SevenNet-l3i5 (machine-learned potential) run on PuNi3 in Pm-3m (remark: without LO-TO splitting) finished: highest optical phonon frequency at Γ = 228 cm⁻¹
PET-OMat-S (machine-learned potential) run on hexagonal YIn₂Ga₆ in P6/mmm finished: incompressibility = 48 GPa
PBEsol run on B1 RbF, +2% uniaxial strain along [110] finished: strain energy = 0.869 meV per atom, σ_uniaxial (tensile > 0) = 0.625 GPa
PBEsol run on hexagonal Pt₂Zn in P6₃/mmc finished: formation energy from the elements = -0.30 eV/atom
r²SCAN run on CrPd3 in I4/mmm, -0.8% biaxial strain in the (001) plane (remark: doubtful) finished: strain energy = 0.884 meV per atom, average in-plane stress (σxx + σyy)/2 (tensile > 0) = -1.229 GPa
HSEsol run on cubic La₃Cu₃Sb₄ in I4̄3d, at 6 GPa finished: calculated smallest valence-to-conduction band gap at the same k-point = 0.632 eV, median optical excitation energy = 2.535 eV
PBEsol run on tetragonal MgZr₄In₅ in P4/mmm finished: formation energy from the elements = -0.32 eV/atom
PET-OMAD-S (machine-learned potential) run on monoclinic In₄SnSb₂Se in C2 finished: configurational energy (I4̄2m ordering taken as zero) = 4.253 meV per atom
PBEsol+D3(BJ) run on trigonal Al₆Se₅S in P3m1, at 1.5 GPa finished: reciprocal of the direction-averaged inverse hole effective mass = 0.424 m_e
PBEsol run on tetragonal Ca₄Zr₃O₁₀ in I4/mmm, on the lattice of Sr4Zr3O10 finished: E_onset (α = 10 μm⁻¹) = 4.057 eV, R at 589 nm = 14.74 %, RI at 589 nm = 2.246, optical constant k at λ = 589 nm = 0.000, RI at 193 nm = 1.720, optical constant k at λ = 193 nm = 1.399
PBEsol run on rhombohedral In₃Ga₄SbAs₆ in R3m, -2% biaxial strain in the (0001) plane finished: strain energy = 8.660 meV per atom, average in-plane stress (σxx + σyy)/2 (tensile > 0) = -2.694 GPa
WC run on tetragonal CaAgTe₂ in P4/mmm finished: R at 589 nm = 21.06 %, RI at 589 nm = 2.365, optical constant k at λ = 589 nm = 0.812, RI at 193 nm = 1.404, optical constant k at λ = 193 nm = 1.833
r²SCAN run on Mo3Pd in Pm-3n finished: average DOS within approximately ±0.2 eV of the Fermi level = 0.957 states/eV per atom, polycrystalline shear modulus in the Voigt-Reuss-Hill approximation = 84.14 GPa, E_Hill = 228.0 GPa, C11 = 480.3 GPa, C12 = 152.7 GPa, C44 = 52.02 GPa
optPBE-vdW run on tetragonal Ca₂Ag₅Al₂ in P4/mmm finished: softest optical mode frequency at q = 0 (negative if unstable) = 31.76 cm⁻¹
MACE-MPA-0 (machine-learned potential) run on Fe2CuPdTe8 in C2/m finished: polycrystalline shear modulus in the Voigt-Reuss-Hill approximation = 18.01 GPa, E_Hill = 46.05 GPa, VRH Poisson's ratio = 0.278, isotropic aggregate VP = 2.857 km s⁻¹, isotropic aggregate VS = 1.583 km s⁻¹, ΘD (elastic) = 179.4 K
PET-OMAD-S (machine-learned potential) run on rhombohedral Pt₂Cu₃Ag₂ in R3m finished: polycrystalline shear modulus in the Voigt-Reuss-Hill approximation = 58.07 GPa, E_Hill = 156.2 GPa, C11 = 280.4 GPa, C12 = 129.0 GPa, C13 = 109.5 GPa, C33 = 254.6 GPa
r²SCAN run on tetragonal W₂Mn₄GeSi in P4/mmm finished: incompressibility = 275 GPa
r²SCAN run on orthorhombic Ni₂AgCu₆Sn₃ in Imm2, at 10 GPa finished: average DOS within approximately ±0.4 eV of the Fermi level = 0.351 states/eV per atom
LDA run on cubic MoCd₆ in Fm3̄m (remark: doubtful) finished: average DOS within approximately ±0.2 eV of the Fermi level = 0.689 states/eV per atom, maximum spin magnetic moment on a single atom = 0.000 μ_B
PET-OMat-S (machine-learned potential) run on rhombohedral In₂Al₃BN₆ in R3 finished: softest optical mode frequency at q = 0 (negative if unstable) = 100.1 cm⁻¹
PBEsol run on orthorhombic MgHg₂Zn₂S₅ in C222₁ finished: volume = 22.3 Å3/atom
PBEsol run on tetragonal YFeO₃ in P4mm (remark: not the ground state) finished: magnetic moment = 0.88 μB/atom
HSE06+D3(BJ) run on trigonal W₂TiS₂Se₄ in P3m1 finished: average DOS within approximately ±0.2 eV of the Fermi level = 0.147 states/eV per atom
HSE06 run on orthorhombic CdHg₃STe₃ in Amm2 finished: calculated band gap = 0.00 eV